Calculated properties

At the HSE06 on r2SCAN geometries level, an O atom (bonded to 2 Ga and 2 Zn; 2.48 Å from the defect) at interstitial H (charge +1; as a hydroxyl; nearest metals Ga at 2.3 Å, Zn at 2.5 Å, Zn at 2.6 Å, Ga at 2.6 Å and Zn at 2.8 Å) in a-InGaZnO4 cooled at a rate of 270 × 10¹² K/s (remark: such values missed their lab check; a learned potential made the glass; includes a lasting rearrangement of the glass) shows a C_Q (e²qQ/h) of ¹⁷O of 3.99 MHz.

At the RPBE level, a lone Ru adatom on TiN(111) with O filling all the sites that the next N layer would occupy (unreacted with the surface) (remark: the same calculation in r2SCAN+rVV10 missed its lab check; an idealized termination) shows an energy required to remove the adatom from the surface to vacuum as a free atom of 2.11 eV.

According to r2SCAN+rVV10, the removal of one surface atom as RuCl(g) on initially bare RuO2(110), after replacing 0.9 O per nm² by 2 Cl each (1.18 nm² cell) (remark: not checked against measurements; an upper bound; r2SCAN+rVV10's magnetism here may be an artefact) has an energy cost of removal at the easiest site found, with any ligands abstracted from the surface of 7.95 eV.

According to r2SCAN+rVV10, an unsupported (011) nanosheet comprising 8 cationic layers of orthorhombic Pca21-Hf0.5Zr0.5O2 (polar axis c, Hf and Zr in alternate planes, with 3 × (O replaced by 2 F) on each face per 37 Å² cell) (remark: not checked against measurements) has a cation interlayer distance d_7,8, counted from the positive polar face of 1.864 angstrom.

According to r2SCAN, a Ga atom (neighbours O at 1.87, 1.90, 1.91, 1.93 and 2.29 Å; nearest metal Ga at 3.10 Å; 3.94 Å from the defect) at an O vacancy (charge +2; the missing O was bonded to 1 In and 2 Ga; nearest metals In at 2.1 Å, Ga at 2.2 Å, Ga at 2.3 Å, Ga at 2.7 Å and Ga at 3.2 Å) in amorphous In-Ga oxide (In:Ga = 1:1) (remark: such values missed their lab check; a learned potential made the glass; includes a lasting rearrangement of the glass) has a ⁷¹Ga quadrupolar coupling constant C_Q of 25.3 MHz and a quadrupolar asymmetry parameter η_Q of 0.39.

According to transition-state theory on ωB97M-V//r2SCAN+rVV10, the reaction O-H* + Ru(tmm)(CO)3 → O-Ru(CO)3(tmm·H)* (Ru(tmm)(CO)3 = tricarbonyl(trimethylenemethane)ruthenium) at a full inhibitor layer of methanesulfonic acid (bound by MeSO3H + OH* → CH3SO3* + H2O; 3.4 per nm²), less one molecule per cell, on amorphous SiO2 film surface with an areal OH density of 4.1/nm² (1.45 nm² cell, gas at 10 Pa) (remark: not checked against measurements; from a constrained structure, not a true saddle; one patch of a glass that a learned potential made; the slab has a lower form; with estimated vibrations) has an Arrhenius activation energy of the reaction from the adsorbed state at 250 °C of 1.46 eV, a common logarithm of the forward reaction rate coefficient (per second, from the adsorbed state) at 250 °C of -2.1, a log10 of the reverse rate constant in s⁻¹ at 250 °C of 4.3 and a log10 of forward reaction events per site per second at 250 °C, disregarding the reverse reaction of -8.3.

At the B2GP-PLYP-D3(BJ)//ωB97X-D3(BJ) level, the process ReCl5(g) + e⁻ → ReCl4(g) + Cl⁺(g) + 2e⁻ (remark: not checked against measurements) shows a 0 K thermochemical limit for the reaction of 15.68 eV.

At the r2SCAN+rVV10 level, the etch step *GaF2 + HCl(g) → *GaF2-Cl + H (on 1 N) (HCl splitting its H-Cl bond) on GaN(0001), with three F for every four top Ga atoms (1.05 nm² cell) (remark: other bonds change too; the polar slab has an unscreened field) shows a change in zero-point energy from the separated reactants to the product of 0.16 eV.

According to PBEsol, Nd-doped m-HfO2 (P21/c), 6.25 cat% Nd, with 1.56% compensating O vacancies (clamped to the polar phase's (111) plane at +2% biaxial strain, in its own lowest orientation, one quasi-random Hf30Nd2O63 cell) (remark: not checked against measurements) has a mean strain-clamped static permittivity, electronic plus ionic of 19.7, an ε_⊥ at constant strain (long axis ≈55°, twofold axis ≈55° to the film normal, normal within the obtuse monoclinic angle) of 20.2, a mean optical dielectric constant of 5.08, a smallest principal component of the clamped static dielectric tensor of 16.6, an intermediate principal clamped static permittivity ε^S of 20.5 and a largest principal static ε_r at constant strain of 21.9.

According to optB86b-vdW, a 5-layer stack of WS2 in AbA CaC BcB CaC AbA stacking (sites lettered from the bottom, anions in capitals) (remark: not checked against measurements) has a valence band edge E_v relative to the vacuum above the top surface of -5.395 eV and a CBM vs. vacuum (top surface) of -4.283 eV.

According to RPBE//rev-vdW-DF2, the decomposition of surface-bound CH3C(O)CHCCH to surface-bound CH3CCHCCH and oxygen adatom on Mo(321) has an E_a from the adsorbed reactant of 1.04 eV.

According to r2SCAN ΔSCF, an O atom (neighbours Zn at 2.01 Å (which has 3 O), Zn at 2.07 Å (4 O), Zn at 2.15 Å (4 O), In at 2.16 Å (5 O); 1.75 Å from the defect) at an O vacancy holding one H (charge +1; as H on metal; the missing O was bonded to 1 In and 3 Zn; nearest metals Zn at 1.7 Å, In at 2.1 Å, Zn at 2.2 Å, Zn at 2.5 Å and Zn at 3.1 Å) in amorphous In-Zn oxide (In:Zn = 1:3) (remark: not checked against measurements; a learned potential made the glass; without the cell's charged background, about 0.2 eV higher per unit of positive charge) has an O 1s core-level binding energy shift relative to the O average in the defect-free film of 0.31 eV.

According to rev-vdW-DF2, the reaction 2 NiSi(s) + Si2H6(g) → 2 NiSi2(s) + 3 H2(g) (remark: not checked against measurements) has a reaction energy without zero-point or thermal corrections of -0.56 eV, a ΔG_rxn (200 °C, each gas at 1 bar) of -1.57 eV, a ΔG_rxn (300 °C, each gas at 1 bar) of -1.75 eV and a ΔG_rxn (400 °C, each gas at 1 bar) of -1.94 eV.

At the ωB97M-V//ωB97X-D3(BJ) level, the vapor-phase ligand metathesis of MoO2I2 with SiH(CH3)3 giving MoH(O)2I and SiI(CH3)3 (remark: not checked against measurements) shows an activation enthalpy at 298 K relative to the separated reactants on the singlet surface of 78.8 kJ/mol.

According to optB86b-vdW on r2SCAN geometries, Al migration by the vacancy mechanism in HfN (Fm-3m) (on Hf's site, paired with a vacancy of Hf) (remark: not checked against measurements; activation energies built on it missed their lab check) has an E_m (3D) of 4.34 eV and a maximum saddle-point energy of the dopant-moving jumps, with the lowest dopant–vacancy pair as zero of 2.01 eV.

At the r2SCAN level, near-interfacial H_i defect in an a-HfO2/a-InGaZnO4 stack (5.6 Å into the amorphous HfO2 from interface 2, bonded to 1 O at charge +1, bonded to 2 Hf at charge -1) (remark: one site in one model; one charge is only metastable; the same calculation in HSE06 missed its lab check) shows a defect level (+1/-1) above E_V of a-InGaZnO4 of 2.81 eV.